Calculated properties

At the r2SCAN+U level, Mg<sub>14</sub>MnO<sub>16</sub>V [Pmmm, No. 47] shows an average partial charge on magnesium by Bader partitioning of 1.74 e, an average partial charge on manganese by Bader partitioning of 1.46 e, an average partial charge on vanadium by Bader partitioning of 1.45 e and an average partial charge on oxygen by Bader partitioning of -1.71 e.

According to r2SCAN+rVV10, Zr6CI12 [R-3] has an elastic stiffness constant C<sub>15</sub> of 0.7 GPa.